{"formula": "Mo (molybdenum)", "sg": "Im-3m", "case": "Al_Mo-B_i pair, supercell, N_sites = 108", "xc": "r2SCAN", "Al-B distance (in the most stable configuration found) [Å]": 4.77}
{"formula": "HfO2", "sg": "Pca21", "case": "Y on Hf's site next to Zr on Hf's site, charge +1, spin 1, about C1 symmetry, nucleus: O with 2 Hf at 2.02 to 2.12 Å and 1 Y at 2.42 Å, 2.34 Å from the atom with the most spin", "xc": "PBEsol on HSE06 geometries", "remark": "the electron may be partly the host's own", "isotropic ¹⁷O hyperfine coupling a [MHz]": -12.2, "axial ¹⁷O hyperfine coupling b (A∥ = a + 2b) [MHz]": -25.5, "quadrupole coupling eQVzz/h of ¹⁷O [MHz]": -5.05, "net spin on the atom (in its Voronoi cell) [electrons]": 0.344}
{"formula": "Si dangling bond (backed by one Ge, one O and one Si) with added SH near the interface of HfO2/SiO2 on Si0.5Ge0.5(001) strained to Si", "case": "0.6 Å into the Si₀.₅Ge₀.₅ from interface 1, its upper (001) face against SiO₂", "xc": "r2SCAN", "remark": "one site in one model; this method missed its lab check", "S-H bond length (charge state 0) [Å]": 1.344, "harmonic S-H stretch wavenumber (charge state 0) [cm-1]": 2648, "anharmonic S-H stretch wavenumber (charge state 0) [cm-1]": 2542, "harmonic S-D stretch wavenumber (charge state 0) [cm-1]": 1901, "anharmonic S-D stretch wavenumber (charge state 0) [cm-1]": 1847}
{"formula": "reaction in water of the HF₂⁻ anion with the silicon nitride model compound SiF₃-NHSiH₃ to break the Si–N bond", "case": "with 2 extra explicit water molecules and 1 M etchant, via an associative route", "xc": "LC-ωPBE-D3(BJ)/SMD//B3LYP-D4", "remark": "this method missed its lab check", "Gibbs energy of the reactant complex relative to the separated reactants (25 °C) [kJ/mol]": 22.8, "Gibbs energy of the first transition state relative to the separated reactants (Si-F forms and H transfer, 25 °C) [kJ/mol]": 26.3, "Gibbs energy of the first intermediate relative to the separated reactants (adduct, 25 °C) [kJ/mol]": -17.7, "Gibbs energy of the second intermediate relative to the separated reactants (adduct, 25 °C) [kJ/mol]": -1.6, "Gibbs energy of the third intermediate relative to the separated reactants (adduct, 25 °C) [kJ/mol]": -56.4, "Gibbs energy of the fourth transition state relative to the separated reactants (Si-N breaks, 25 °C) [kJ/mol]": -22.0}
{"formula": "h-boron nitride", "sg": "P6₃/mmc", "case": "As in an interstitial position (Asᵢ)", "xc": "DD-RSH-CAM", "remark": "a lower state may be missing; a further charge may be stable; this method missed its lab check", "lowest stable charge [e]": -3}
{"formula": "In-Ga-Zn oxide (amorphous, 3:2:1 metal atomic ratio)", "case": "O atom (neighbours Ga at 1.86 Å (which has 4 O), Ga at 1.94 Å (5 O), Zn at 2.05 Å (5 O), In at 2.36 Å (6 O); 2.26 Å from the defect) at an O vacancy (charge +2; the missing O was bonded to 1 In, 2 Ga and 1 Zn; nearest metals In at 2.3 Å, Ga at 2.3 Å, Ga at 2.4 Å, Zn at 2.9 Å and Ga at 3.0 Å)", "xc": "HSE06 on r2SCAN geometries", "remark": "such values missed their lab check; a learned potential made the glass", "quadrupole coupling C_Q of ¹⁷O [MHz]": 3.49, "field-gradient asymmetry η": 0.82}
{"formula": "Ru at the symmetric Σ5 (210)[001] tilt GB in W (bcc)", "case": "substitutional at W site, 1.11 solute atoms/nm²", "xc": "PBEsol + SOC + Landauer transport", "remark": "the same calculation in r2SCAN missed its lab check on pure metals' clean boundaries; may not be converged", "specific resistance added to the clean boundary's [fΩ m²]": -0.030, "specific resistance [fΩ m²]": 1.56, "mean electron reflection probability [%]": 55.2, "Landauer conductance per area [×10¹⁵ S/m²]": 0.3543}
{"formula": "copper (110) (clean starting surface, added sulfur coverage 16.7 nm⁻²)", "case": "recoil ejection of S from the surface, topmost S, bonded to 4 Cu atoms of the slab, initial velocity along the outward normal, 0.72 nm² supercell, T = 0 K", "xc": "r2SCAN molecular dynamics", "remark": "this method missed its lab check on differences between elements' cohesive energies", "threshold recoil energy [eV]": 5.58, "ratio of the threshold recoil energy to the frozen-atom removal energy": 1.09}
{"formula": "first intermediate in the aqueous cleavage of the Si-O bond of Si(CH2CH2CF3)(OH)2-OSiH3 (a cluster model of a low-k film or a silane's monolayer) by HF with H3O⁺", "case": "3 further explicit waters, etchant at 1 mol/L, its parts already together, associative path; at this point: adduct", "xc": "B3LYP-D4/C-PCM", "Si-O distance (bond to the leaving group) [Å]": 1.650, "Si-F distance (new bond) [Å]": 1.709, "angle between the new bond and the bond to the leaving group [degrees]": 94}
{"formula": "polar orthorhombic (Pca21) ZrO2 with Y on 12.5% of the cation sites and compensating vacancies on 3.12% of the O sites", "case": "(001) film at 0% biaxial strain, one quasi-random Zr28Y4O62 cell, single domain, axis 1 the long one and 3 along the polarization as counted from fluorite", "xc": "r2SCAN", "remark": "not checked against measurements; a more distorted form of the stress-free polar phase is lower", "elastic constant C11 [GPa]": 328, "elastic constant C22 [GPa]": 360, "elastic constant C33 [GPa]": 374, "elastic constant C23 [GPa]": 130, "elastic constant C13 [GPa]": 110, "elastic constant C12 [GPa]": 135}
{"formula": "sapphire (aluminium oxide)", "case": "Cr dopant on an Al site (CrAl), charge +2, spin 1/2, about C1 symmetry, nucleus: Al with 6 O at 1.84 to 1.95 Å, 3.3 Å from the atom with the most spin", "xc": "PBEsol on HSE06 geometries", "quadrupole coupling eQVzz/h of ²⁷Al [MHz]": 2.76, "net spin on the atom (in its Voronoi cell) [electrons]": 0.004}
{"formula": "isolated Ni adatom on Au(111) under 3% biaxial compressive strain", "xc": "r2SCAN+rVV10", "remark": "the adatom is metastable, as it's lower once it enters or rearranges the surface", "distance to the nearest Au atom (at its lowest site) [Å]": 2.48, "height above the clean surface's outermost atom (at its lowest site) [Å]": 1.82, "Bader charge (at its lowest site) [e]": 0.44, "magnitude of its Hirshfeld spin moment (at its lowest site) [μB]": 1.20}
{"formula": "(2×2)-O_hcp/Ru(0001) at θ_O = 0.25", "case": "N atom (bonded to 2 C and Si, and to Ru of the surface) of intact adsorbed SiH2(NEt2)2, adsorption density 0.57 nm⁻²", "xc": "r2SCAN ΔSCF on r2SCAN+rVV10 geometries", "remark": "its lab check passed, but had no case like this; partly dissociated, with a bond stretched by over 18%; at best metastable, as a reacted form is lower; a bond of the surface opens", "core-level N 1s binding energy (from the Fermi level, calibrated to one measured line) [eV]": 398.52}
{"formula": "monoclinic gallia", "case": "W dopant on a Ga site (WGa), charge +1, spin 1, on the Ga site with 6 O at a mean 2.00 Å, about C1 symmetry, nucleus: Ga with 6 O at 1.91 to 2.14 Å, 3.16 Å from the atom with the most spin", "xc": "DD-PBE0 on HSE06 geometries", "remark": "the isotropic part lacks core polarization", "isotropic ⁶⁹Ga hyperfine coupling a [MHz]": 70.9, "axial ⁶⁹Ga hyperfine coupling b (A∥ = a + 2b) [MHz]": 1.31}
{"formula": "zinc blende cadmium(II) telluride", "case": "vacancy–Cl complex (VCd–ClTe), net charge -1 e", "xc": "r2SCAN", "remark": "such values missed their lab check, which had only other elements", "initial-state Cd 3d binding-energy shift from the perfect crystal (mean over 3 atoms 3.5 Å from the defect's centre) [eV]": -0.06, "initial-state Te 3d binding-energy shift from the perfect crystal (mean over 3 atoms 3.5 Å from the defect's centre) [eV]": -0.75, "initial-state Cd 3d binding-energy shift from the perfect crystal (mean over 6 atoms 4.8 Å from the defect's centre) [eV]": -0.39, "initial-state Te 3d binding-energy shift from the perfect crystal (mean over 3 atoms 5.6 Å from the defect's centre) [eV]": -0.10, "initial-state Cd 3d binding-energy shift from the perfect crystal (mean over 3 atoms 5.9 Å from the defect's centre) [eV]": -0.42}
{"formula": "Sn segregant at the N-terminated Ru(0001)/TiN(111) coincidence interface", "case": "substitutional at the most loosely packed Ru site, 1.01 nm² per solute, 16:13 supercell matching, rotation 13.9°, in-plane strain in TiN of 0.3% and 0.3%", "xc": "r2SCAN", "remark": "not checked against measurements; an idealized interface, with no sites tried inside the TiN", "segregation energy from a substitutional site in bulk Ru (negative if bound) [eV]": -0.29}
{"formula": "an Al vacancy near the interface of Si3N4 on the polar faces of Al0.25Ga0.75N", "case": "5.8 Å into the Al0.25Ga0.75N from interface 1, the metal face, (0001), of Al0.25Ga0.75N against Si3N4, at a site bonded to 4 N", "xc": "HISS", "remark": "one site in one model; a metastable level in HSE06; the same calculation in HSE06 missed its lab check", "transition level above valence band of Al0.25Ga0.75N (0/-2) [eV]": 2.00}
{"formula": "In-Ga-Zn oxide (amorphous, 4:1:1 metal atomic ratio)", "case": "O atom (bonded to 3 In; 2.91 Å from the defect) at an O vacancy holding one H (charge +1; as H on metal; the missing O was bonded to 4 In; nearest metals In at 2.1 Å, In at 2.2 Å, In at 2.3 Å, In at 2.8 Å and In at 3.8 Å)", "xc": "LAK on r2SCAN geometries", "remark": "such values missed their lab check; a learned potential made the glass", "quadrupole coupling C_Q of ¹⁷O [MHz]": 4.42}
{"formula": "4H-carborundum", "sg": "P6₃mc", "case": "S dopant on a Si site (SSi), 4H polytype, charge -1, spin 1/2, on the quasi-cubic site of Si, about Cs symmetry, nucleus: Si with 4 C at 1.88 to 1.89 Å, 3.47 Å from the atom with the most spin, mean of 2 alike", "xc": "DD-PBE0 on HSE06 geometries", "net spin on the atom (in its Voronoi cell) [electrons]": 0.003}
{"formula": "interfacial Mn in the Cu(111)/TaN(111) coincidence cell (rocksalt TaN terminated by Ta)", "case": "solute replacing the most compressed Cu atom, one per 0.72 nm², 13:9 surface-cell coincidence, 13.9° rotation, strain on TaN -2.3% and -2.3%", "xc": "r2SCAN", "remark": "not checked against measurements; an idealized interface, with no sites tried inside the TaN; the partner has distorted", "segregation energy from a substitutional site in bulk Cu (negative if bound) [eV]": 0.33}
{"formula": "CH₃C(O)₂CHC(CH₂)O on the (100) surface of iridium", "xc": "optB88-vdW//rev-vdW-DF2", "remark": "the same calculation in rev-vdW-DF2 missed its lab check", "formation energy (against CH4(g), H2O(g) and H2(g)) [eV]": 4.07}
{"formula": "BAs (boron monoarsenide)", "sg": "F-43m", "case": "(110)[1-10] shear loading, all other σij = 0", "xc": "r2SCAN", "strain normal to the plane (at 1.4% shear strain) [%]": 0.0, "strain normal to the plane (at 3.5% shear strain) [%]": 0.0, "strain normal to the plane (at 7% shear strain) [%]": -0.1, "strain normal to the plane (at 10.5% shear strain) [%]": -0.3, "strain normal to the plane (at 14% shear strain) [%]": -0.5, "strain normal to the plane (at 17.5% shear strain) [%]": -1.0}
{"formula": "vacant O site in amorphous In–Ti oxide (In:Ti = 5:1)", "case": "average of 6 O sites with 3 nearest-neighbor In", "xc": "HSE06", "remark": "a learned potential made the glass; probably too shallow; leaves out levels buried in the valence band; some of its traps are shallow in r2SCAN, and may ionise in a larger cell", "filled Kohn-Sham defect level relative to the conduction band minimum (charge 0) [eV]": -1.41}
{"formula": "perovskite BaZrO3 with 1 Al for Zr and 1 Nb for Zr in 8 formula units", "case": "lowest arrangement found, stress-free, space group Pm-3m", "xc": "DD-PBE0 on r2SCAN+rVV10 geometries", "remark": "not checked against measurements", "calculated band gap [eV]": 4.3}
{"formula": "gaseous TaCl2(OMe)", "case": "name: dichloro(methoxo)tantalum", "xc": "binary-encounter-Bethe (BEB) theory on G0W0 levels//ωB97X-D3(BJ)", "remark": "not checked against measurements; spin-contaminated", "peak total electron-impact ionization cross section [Å²]": 17.1, "electron energy at the peak of the ionization cross section [eV]": 70}
{"formula": "gaseous SiF2(OtBu)", "case": "name: (tert-butoxo)difluorosilicon", "xc": "binary-encounter-Bethe (BEB) theory on G0W0 levels//ωB97X-D3(BJ)", "remark": "not checked against measurements", "electron-impact ionization rate coefficient (Maxwellian electrons, kT = 2 eV) [m³/s]": 2.1e-16, "electron-impact ionization rate coefficient (Maxwellian electrons, kT = 3 eV) [m³/s]": 2.1e-15, "electron-impact ionization rate coefficient (Maxwellian electrons, kT = 5 eV) [m³/s]": 1.6e-14, "electron-impact ionization rate coefficient (Maxwellian electrons, kT = 10 eV) [m³/s]": 9.9e-14}
{"formula": "monoclinic zirconium oxide", "sg": "P2₁/c", "case": "Nb–Cl complex (NbZr–ClO), charge 0, spin 1, on the O site with 3 Zr at a mean 2.09 Å, about C1 symmetry, nucleus: Cl with 1 Nb at 2.36 Å, 2 Zr at 2.44 to 2.62 Å and 3 O at 2.65 to 2.71 Å, part of the defect, 2.36 Å from the atom with the most spin", "xc": "HSE06", "remark": "the isotropic part lacks core polarization; in a test radical the isotropic part was over 25% off the all-electron value", "principal ³⁵Cl hyperfine value (smallest in size) [MHz]": -1.27, "principal ³⁵Cl hyperfine value (middle in size) [MHz]": -1.97, "principal ³⁵Cl hyperfine value (largest in size) [MHz]": -4.85}
{"formula": "hydroxylated (101) face of α-cristobalite SiO₂ with 4.9 OH nm⁻² present as single silanols", "case": "band of the Hf-O stretch of O bonded to Hf and O (mixed with the bend of OH bonded to Hf and Si; 2 modes per cell) at the reacting site after the step O-HfCl3* + H2O2 → O-HfCl2(OOH)* + HCl (earlier: HfCl4 binds at O-H and loses Cl as HCl), 1.6 nm² supercell", "xc": "r2SCAN+rVV10", "remark": "the product may have lower forms", "mean length of the stretching bonds [Å]": 2.045, "Cartesian force constant between the bond's two atoms (along the bond) [eV/Å²]": 14.2}
{"formula": "gaseous GaMe3(thf)", "case": "name: trimethyl(tetrahydrofuran)gallium", "xc": "ωB97M-V without VV10//ωB97X-D3(BJ)", "remark": "not checked against measurements", "mean static electronic polarizability [Å³]": 17.7}
{"formula": "HfZrO4", "sg": "P21", "case": "Sc on Hf's site, an ordered alloy", "xc": "r2SCAN with HSE06 band edges", "remark": "this method missed its lab check", "highest stable charge [e]": 1, "lowest stable charge [e]": -1}
{"formula": "polar orthorhombic HfO₂(001) thin film (space group Pca2_1) with nickel-terminated NiSi₂(001) top and bottom electrodes shorted together", "case": "tFE = 8 cation layers, NiSi₂ (fluorite type) strained to match the FE, single domain, abrupt electrode/FE interfaces, P = 0 for cubic fluorite", "xc": "self-consistent HSE06 on r2SCAN+rVV10 geometries", "remark": "not checked against measurements; the electrode is strained by up to 6.7%; sensitive to the k-mesh; a hybrid is unreliable in the metal", "out-of-plane electric field in the film (negative if it opposes the polarization) [MV/cm]": 1.5}
{"formula": "MoSi2", "sg": "I4/mmm", "case": "cleavage through a sheet of W on Mo sites in the (001) plane, C11b structure, 2.44 W per nm² or 1 per 4 primitive cells of the plane, neutral cell, cut between atomic planes 1.33 Å apart, with Si outermost on both sides", "xc": "RPBE on rescaled r2SCAN geometries", "remark": "not checked against measurements", "change in the relaxed work of separation per W atom (its segregation energy from the crystal to the new surface, negative if it embrittles) [eV]": 0.13, "relative change in the relaxed work of separation (from the pure crystal's) [%]": 1.2, "relaxed work of separation (both faces together) [J/m²]": 4.40}